First-principles data

Task: estimate the DFT (PBEsol) result for InAl3As4 (P-43m, No. 215) (-1.6% uniaxial strain along [001]).
Answer: lowest zone-center optical phonon frequency (negative if imaginary) 65.23 cm^-1, mean κ_lat (T = 300 K) 22.71 W m-1 K-1, lattice thermal conductivity κ⊥ (normal to c) at 300 K 23.10 W m-1 K-1, lattice thermal conductivity in the c direction at 300 K 21.95 W m-1 K-1 and κl,avg (300 K, no isotope scattering) 22.75 W m-1 K-1